DFT results

Task: estimate the r2SCAN+rVV10 result for the reaction benzotriazole → C6H4N3* + H* (by N-H scission) on clean Ru(0001) (1.01 nm² cell) (remark: not checked against measurements).
Answer: reaction energy from the separated reactants to the adsorbed products, with the surface annealed -3.74 eV

Task: estimate the rev-vdW-DF2 result for the reaction N2H4* + Cl* → NH2NH* + HCl* on Rh(111) precovered with 6.0 Cl per nm² (1.01 nm² cell) (remark: not checked against measurements).
Answer: energy change of the surface reaction, each species adsorbed on its own 0.88 eV

Task: estimate the RPBE//rev-vdW-DF2 result for the reaction MoH(Cp)* → Mo(Cp)* + H* on Mo(111) (remark: this method puts whole depositions too far uphill).
Answer: energy change of the surface reaction, each species adsorbed on its own -0.19 eV

Q: What does optB88-vdW//rev-vdW-DF2 give for the elementary step CH3CH2CH2* + * → CH3CH2CH* + H* on tetragonal MoSi2(112) with Si termination (remark: not checked against measurements)?
A: The energy change of the surface reaction, each species adsorbed on its own is 0.41 eV.

Task: estimate the RPBE//r2SCAN+rVV10 result for the etch step (*Ge)(*Si)(*SiH)SiH + H(g) → (*Ge)(*SiH)SiH2 + *Si• (H• breaking the Si-Si back bond; Ge in place of one of the site's Si neighbours) on Si(100)(2×1)-H, one H atop each dimer atom (1.18 nm² cell) (remark: not checked against measurements).
Answer: reaction energy relative to the separated reactants -0.90 eV

Q: What does r2SCAN+rVV10 give for the reaction [C4H10O3P]* + Ru(tmm)(CO)3 → [C4H10O3P]Ru(tmm)(CO)2* + CO (Ru(tmm)(CO)3 = tricarbonyl(trimethylenemethane)ruthenium) at a full inhibitor layer of butylphosphonic acid (bound by BuPO3H2 + OH* → PC4H10O3* + H2O; 3.4 per nm²) on a-SiO2 with a surface OH coverage of 4.1 per nm² (1.45 nm² cell) (remark: not checked against measurements; one patch of a glass that a learned potential made; the slab has a lower form)?
A: The E(adsorbed products) − E(separated reactants) is 0.57 eV and the reaction energy from the separated reactants to the separated products is 0.86 eV.

Task: estimate the r2SCAN+rVV10 result for the reaction N-H* + Hf(NEtMe)4 → N-Hf(NEtMe)3* + HNEtMe (Hf(NEtMe)4 = tetrakis(ethylmethylamido)hafnium) on amorphous Si2N2O surface terminated with 1.7 NH2, 3.4 OH and 3.4 NH groups per nm² (1.18 nm² cell) (remark: not checked against measurements; its edge-sharing tetrahedra may be unusually reactive; one patch of a glass that a learned potential made; the gaseous product is hardly bound there; the slab has a lower form).
Answer: E(adsorbed products) − E(separated reactants) -1.11 eV

Task: estimate the rev-vdW-DF2 result for the TiBr4 + SiI3 → TiBr3 + SiBrI3 reaction with all species adsorbed on Si-terminated TiSi2(111) in the C54 structure (remark: this method puts whole depositions too far uphill).
Answer: energy change of the surface reaction, each species adsorbed on its own 0.88 eV

Q: What does r2SCAN+rVV10//rev-vdW-DF2 give for the surface reaction Al(CH3)2* + TiBr4* → Al(CH3)2Br* + TiBr3* on the Al-terminated γ-TiAl(110) surface (remark: this method puts whole depositions too far uphill; the energy of spin polarization is rev-vdW-DF2's; the slab's lower magnetic state isn't used)?
A: The energy change of the surface reaction, each species adsorbed on its own is -0.07 eV.

Q: What does r2SCAN+rVV10 give for the reaction Si-N + NH3 → Si-NH2 + H-N of one molecule with one Si-N bond in amorphous Si4O5N2 (lowest found in a search over such bonds) (remark: this method missed its lab check on reaction energies; a learned potential made the glass)?
A: The energy change on reaction, starting from the free gas and the gas-free glass (negative when favoured) is -1.88 eV.

Q: What does optB88-vdW//rev-vdW-DF2 give for the reaction HCOO* → HCO* + O* on Ir(111) (remark: not checked against measurements)?
A: The energy change of the surface reaction, each species adsorbed on its own is 0.50 eV.

Task: estimate the rev-vdW-DF2 result for the reaction Ta(HBr)(NH)Br3* → Ta(NH)Br3* + HBr* on N-terminated ε-TaN(10-11) (remark: this method puts whole depositions too far uphill).
Answer: energy change of the surface reaction, each species adsorbed on its own -1.04 eV

Q: What does rev-vdW-DF2 give for Cp–SiI3 bond scission in adsorbed cyclo[CH(SiI3)CHCHCHCH] on Ni-terminated δ-Ni2Si(100) (both fragments adsorbed, axes b < a < c) (remark: not checked against measurements)?
A: The energy change of the surface reaction, each species adsorbed on its own is -1.42 eV.

Q: What does ωB97M-V//r2SCAN+rVV10 give for the reaction [C2H5O]* + Hf(NMe2)4 → NMe2* + [C2H5O]Hf(NMe2)3 (Hf(NMe2)4 = tetrakis(dimethylamido)hafnium) at a full inhibitor layer of ethanol (bound by EtOH + OH* → C2H5O* + H2O; 4.7 per nm²) on a-Ta2O5 with a surface OH coverage of 4.7 per nm² (1.27 nm² cell) (remark: not checked against measurements; one patch of a glass that a learned potential made; the slab has a lower form)?
A: The reaction energy from the separated reactants to the separated products is -0.23 eV.

Q: What does rev-vdW-DF2//r2SCAN+rVV10 give for the reaction Ru(EtCp)2 → C14H17Ru* + H* (by C-H scission; Ru(EtCp)2 = bis(ethylcyclopentadienyl)ruthenium) at a full inhibitor layer of acetylacetone (enol) (bound by Hacac → C5H7O2* + ½ H2; 2.7 per nm²), less one molecule per cell, on bare Co(0001) (1.47 nm² cell) (remark: not checked against measurements; the inhibitors move aside, over an unknown barrier)?
A: The E(adsorbed products) − E(separated reactants) is -0.56 eV.

Q: What does RPBE//rev-vdW-DF2 give for the surface reaction cyclo[CH2CH2CH2CH2CH2](ads) → cyclo[CH2CH2CH2CH2CH](ads) + H(ads) on CoAl(110) with mixed Al/Co termination (remark: not checked against measurements)?
A: The energy change of the surface reaction, each species adsorbed on its own is 0.33 eV.

Task: estimate the optB88-vdW//rev-vdW-DF2 result for the reaction N2O* → N2* + O* on Cu(111) (remark: not checked against measurements).
Answer: energy change of the surface reaction, each species adsorbed on its own -2.05 eV

Task: estimate the r2SCAN+rVV10//rev-vdW-DF2 result for the elementary step SiBr2Cl2* + * → SiBr2Cl* + Cl* on NbSi2(10-12) with Si termination (remark: not checked against measurements).
Answer: energy change of the surface reaction, each species adsorbed on its own -1.29 eV

Task: estimate the rev-vdW-DF2 result for the elementary step Ti(C2H5)Cl3* + * → Ti(C2H4)Cl3* + H* on Al3Ti(110) with Al termination (remark: this method puts whole depositions too far uphill).
Answer: energy change of the surface reaction, each species adsorbed on its own 0.37 eV

Q: What does HSE06-D3(BJ)//r2SCAN+rVV10 with a ωB97M-V cluster correction give for the etch step (*N)2SiF2 + HCOOH(g) → (*N)SiF2(OCHO) + *NH (HCOOH breaking the Si-N back bond; once the site has reacted with 1 HF; the site also has a dative bond to *NH2) on (0001) surface of β-Si3N4 terminated by NH2 (6.0 nm⁻²) and NH (6.0 nm⁻²) (1.50 nm² cell) (remark: not checked against measurements; other bonds change too)?
A: The product energy relative to the separated reactants is -0.71 eV.

Q: What does r2SCAN+rVV10 give for the reaction MoF6 → MoF6* (between the inhibitors) at a full inhibitor layer of aniline (bound by aniline → C6H6N* + ½ H2; 4.5 per nm²) on bare TiN(100) (1.78 nm² cell) (remark: not checked against measurements)?
A: The E(adsorbed products) − E(separated reactants) is -2.29 eV.

Q: What does RPBE//r2SCAN+rVV10 give for the etch step *WF2 + *F → WF3(g) (the W is an adatom, and takes F from the terrace) on W(110) with 0.9 F/nm² on the terrace (1.13 nm² cell) (remark: not checked against measurements)?
A: The reaction energy excluding product desorption is -0.14 eV.

Q: What does optB88-vdW//rev-vdW-DF2 give for the reaction TaCl5* + AlI3* → AlClI3* + TaCl4* on the Al-terminated Al3Ta(110) surface (remark: this method puts whole depositions too far uphill; a bond is so stretched that an adsorbate may be little more than its pieces; the program warned about an electronic state)?
A: The energy change of the surface reaction, each species adsorbed on its own is -0.37 eV.

Task: estimate the HSE06-D3(BJ)//r2SCAN+rVV10 result for the reaction [C8H17S]* + MoCl5 → Cl* + [C8H17S]MoCl4 at a full inhibitor layer of 1-octanethiol (bound by OctSH + OH* → C8H17S* + H2O; 4.5 per nm²), less one molecule per cell, on a-Al2O3 with a surface OH coverage of 7.2 per nm² (1.11 nm² cell) (remark: not checked against measurements; one patch of a glass that a learned potential made; the slab has a lower form).
Answer: reaction energy from the separated reactants to the separated products -0.29 eV